Calculated properties

tetragonal As2 Ru2 Sr1 (I4/mmm, #139) by r2SCAN meta-GGA -> shear elastic modulus 43 GPa, modulus of elasticity 109 GPa